Computed values

yttrium palladium aluminum silicide (Y2Pd4AlSi3) (P-4m2, no. 115) was studied in DFT (r2SCAN), where its nearest neighbours (Pd–Si) equals 2.38 Å, its nearest neighbours (Pd–Al) equals 2.48 Å and its nearest neighbours (Y–Si) equals 3.15 Å.

Within r2SCAN shifted to the HSE06 gap, As1 Cd2 La2 O2 P1 (P4mm, no. 99) is found to have a refractive index at 589 nm (across c) of 3.54 and a refractive index at 589 nm (along c) of 3.28.

The 119Sn Mössbauer spectrum of CaIrInSn (Amm2) was studied in DFT (r2SCAN), where its isomer shift against CaSnO3 or SnO2 (Sn) equals 1.74 mm/s, its quadrupole splitting (Sn) equals -1.07 mm/s, its field gradient Vzz (Sn) equals 12.7 ×10²¹ V/m² and its field gradient's asymmetry (Sn) equals 0.35.

Within DFT (r2SCAN), Sm2MgIrO6 (P21/c) is found to have an elastic constant (C11) of 246 GPa, an elastic constant (C12) of 170 GPa, an elastic constant (C13) of 112 GPa, an elastic constant (C22) of 264 GPa, an elastic constant (C23) of 126 GPa and an elastic constant (C33) of 296 GPa.

ZnSnP2O7 (P-1) was studied in r2SCAN+SOC, where its r2SCAN gap with the coupling equals 4.12 eV.

Within DFT (r2SCAN), strontium zinc phosphide (SrZn2P2) (P-3m1, no. 164) is found to have an electron density of states mass of 1.2 m_e, an effective density of conduction states at 300 K of 3.5e+19 per cm³, a distance to the next conduction band of 1.71 eV, a hole mass of 0.38 m_e, a hole density of states mass of 0.74 m_e and an effective density of valence states at 300 K of 1.6e+19 per cm³.

H1 Rb3 Se1 (Pm-3m, no. 221) was studied in r2SCAN+rVV10, where its energy above hull equals 26 meV/atom, its cohesive energy equals 2.35 eV/atom and its density equals 3.63 g/cm³.

Within DFT (r2SCAN), intermetallic Ti3PdZn4 (P4/mmm, no. 123) is found to have a formation energy of -0.30 eV per atom.

manganese iridium sulfide (Mn2IrS6) (P-1, no. 2) was studied in r2SCAN+rVV10, where its sizes of spin moments (with spin-orbit coupling, Mn) equals 2.91 μB.

Within DFT (r2SCAN), strontium cobalt copper nitride (Sr2CoCuN) (P4/mmm, no. 123) is found to have a colour CIELAB (L*) of 72, a colour CIELAB (a*) of -4, a colour CIELAB (b*) of 0.00 and a colour CIELAB (C*) of 4.

Within r2SCAN+rVV10 shifted to the HSE06 gap, Fr1 K2 Po4 Ta1 (I-42m, no. 121) is found to have a refractive index at 589 nm (across c) of 3.03 and a refractive index at 589 nm (along c) of 2.96.

Within DFT (r2SCAN), intermetallic Y2Zn2Al (Immm, no. 71) is found to have an absorption of a small sphere in water (400 to 700 nm) of 24 μm²/μm³ and an absorption of a small sphere in water (700 to 1350 nm) of 5.2 μm²/μm³.